First-principles data

* PrMn2SiGe in Cmcm: DFT-HSE06 (remark: doubtful: it includes the strain energy of another functional's geometry) alloy formation enthalpy from the I4/mmm parent compounds PrMn₂Si₂ and PrMn₂Ge₂ 16.82 meV per atom
* orthorhombic GeMn₄Pr₂Si₃ in Amm2, No. 38: DFT-HSE06 (remark: doubtful: it includes the strain energy of another functional's geometry) alloy formation enthalpy from the I4/mmm parent compounds PrMn₂Si₂ and PrMn₂Ge₂ 2.515 meV per atom